Calculated properties

When InZn₂PN₄ (I4̄, tetragonal) is calculated with DFT-r2SCAN, the volume per atom is 11.6 A^3/atom.

We ran DFT-r2SCAN on Ni₅Co (P4/mmm, tetragonal) (uniaxially strained by +1.6% along [110]) and found that its volume per atom is 10.6 A^3/atom.

When CdGeSeTe (P3m1) is calculated with rVV10, the volume per atom is 31.1 A^3/atom.

When CsAcTe2 (R-3m) is calculated with DFT-r2SCAN, the volume per atom is 46.7 A^3/atom.

We ran OFR2 on GaPt₂LaGe (I4mm, tetragonal) and found that its volume per atom is 19.2 A^3/atom.

We ran DFT-PBEsol on Mg2HfS3O (Cm) and found that its volume per atom is 20.6 A^3/atom.

We ran DFT-r2SCAN on MgPb2SnS4 (P2/m) and found that its volume per atom is 23.9 A^3/atom.

We ran SCAN+rVV10 on Ir₂Si (Fm3̄m, cubic) and found that its volume per atom is 14.2 A^3/atom.

We ran PBEsol+SOC on TiBe₅ (P6/mmm, hexagonal) and found that its volume per atom is 9.3 A^3/atom.

When Pb2Fe2OS2F2 (I4/mmm) (-3% biaxial strain in the (001) plane) is calculated with PET-OMat-S (machine-learned potential), the volume per atom is 16.8 A^3/atom.

We ran DFT-r2SCAN on Ag₃Zr (P6₃/mmc, hexagonal) and found that its volume per atom is 18.6 A^3/atom.

When SnCaSe₂ (C2/m, monoclinic) is calculated with rev-vdW-DF2, the volume per atom is 27.4 A^3/atom.

We ran DFT-r2SCAN on Mg₅CaSe₆ (C2/m, monoclinic) (at a pressure of 2 GPa) and found that its volume per atom is 20.8 A^3/atom.

When Y₂Sr₃O₆ (I4/mmm, tetragonal) is calculated with SevenNet-0 (machine-learned potential), the volume per atom is 17.7 A^3/atom.

We ran r2SCAN+D3(BJ)+SOC on Ba2N2F (C2/c) and found that its volume per atom is 19.5 A^3/atom.

We ran DFT (LDA) on ScLu₂Li₃Te₆ (P3̄1m, trigonal) and found that its volume per atom is 24.8 A^3/atom.